DFT results

GGA-PBEsol gives a substitutional Sb impurity (site 1 of 2) in Sn in P6₃/mmc (12.5% Sb doping) an a-axis lattice constant of 4.678 Å, a mean dopant-site bond length (CN = 4) of 2.874 Å and a ΔV/V (per-atom volumes) of 2.471 %. PBEsol+D3(BJ) gives the AlN (101̄0) surface (film 10.8 angstroms in thickness) (remark: doubtful: it includes the strain energy of another functional's geometry) a specific surface energy of 2.72 J m-2. GGA-PBEsol gives a (001) surface slab of PbTe (around 10 angstroms thick, outermost lead swapped out for tin) an ionization potential of 4.33 eV. LDA gives a (0001) film of CoCu2 (about 13 Å thick ({111} on the underlying cubic axes)) a density of states within about 0.2 eV of the Fermi energy of 0.960 states/eV per atom, a spin polarization around the Fermi energy of -64.25 % and a highest spin moment of any atom of 1.526 μB.